Computed values

When Ti3Hf2S2 (space group #15) is calculated with r2SCAN meta-GGA, the heat of formation is -0.94 eV per atom. We ran HSE06 hybrid DFT on Fe2Ba3O7 (space group #63) and found that its heat of formation is -2.12 eV per atom.